Formula  Space group  Functional  Formation energy [eV per atom]
Cs2CaYBr6  P-6m2  r2SCAN+rVV10  -2.10